Simulation summary

BaRhIrSi₂ in #119
functional: PBEsol
remark: without LO-TO splitting
highest phonon wavenumber at q = 0 (without LO–TO splitting): 372 cm^-1

ZnO in #186, +1% biaxial strain in the (11-20) plane
functional: r2SCAN
remark: without LO-TO splitting
highest phonon wavenumber at q = 0 (without LO–TO splitting): 559 cm^-1

TlCl₂Br in #8, at 1.5 GPa
functional: rVV10
remark: without LO-TO splitting
highest phonon wavenumber at q = 0 (without LO–TO splitting): 230 cm^-1

TaW5Nb2 in I4/mmm
functional: HSE06
remark: without LO-TO splitting
highest phonon wavenumber at q = 0 (without LO–TO splitting): 267 cm^-1

IrPt₃ in #123
functional: PBEsol
remark: without LO-TO splitting
highest phonon wavenumber at q = 0 (without LO–TO splitting): 193 cm^-1

HfTaWMo in #47, on the lattice of TiTaWMo
functional: r2SCAN
remark: without LO-TO splitting
highest phonon wavenumber at q = 0 (without LO–TO splitting): 233 cm^-1

CaYZn2Ge2 in P-3m1
functional: HSEsol
remark: without LO-TO splitting
highest phonon wavenumber at q = 0 (without LO–TO splitting): 258 cm^-1

In₃GaAs₃Sb in #6, +0.75% uniaxial strain along [001]
functional: r2SCAN
remark: without LO-TO splitting
highest phonon wavenumber at q = 0 (without LO–TO splitting): 223 cm^-1

BaPdZnIn in #160, on the lattice of BaAuZnIn
functional: PET-OMAD-S (machine-learned potential)
remark: without LO-TO splitting
highest phonon wavenumber at q = 0 (without LO–TO splitting): 167 cm^-1

Ga₂SeTe₂ in #44, +1% biaxial strain in the (001) plane
functional: PBEsol
remark: without LO-TO splitting
highest phonon wavenumber at q = 0 (without LO–TO splitting): 258 cm^-1

HfNiAs in #194
functional: PBEsol
remark: without LO-TO splitting
highest phonon wavenumber at q = 0 (without LO–TO splitting): 345 cm^-1

C₃Si₅Ge₈ in #160
functional: PBEsol
remark: without LO-TO splitting
highest phonon wavenumber at q = 0 (without LO–TO splitting): 629 cm^-1

PdAg₅ in #65, +0.8% biaxial strain in the (100) plane
functional: PBEsol
remark: without LO-TO splitting
highest phonon wavenumber at q = 0 (without LO–TO splitting): 184 cm^-1

In₂Ga₂PSb₃ in #8, at 1.5 GPa
functional: PBEsol
remark: without LO-TO splitting
highest phonon wavenumber at q = 0 (without LO–TO splitting): 341 cm^-1

Al₂TeSe in #187
functional: HSE06+D3
remark: without LO-TO splitting
highest phonon wavenumber at q = 0 (without LO–TO splitting): 457 cm^-1

Te₄Sb₃AsBr₄ in #8
functional: PET-MAD-S 1.6+D3(BJ) (machine-learned potential)
remark: without LO-TO splitting
highest phonon wavenumber at q = 0 (without LO–TO splitting): 195 cm^-1